According to RPBE, the Σ3 (112) symmetric tilt grain boundary about the [1$\bar{1}$0] axis in CsCl-type NiAl, with S substituting for Ni (solute coverage 1.24 atoms/nm²) (remark: not checked against measurements) has a segregation energy from the same sort of site in bulk NiAl (negative if bound) (most stable site) of -0.63 eV.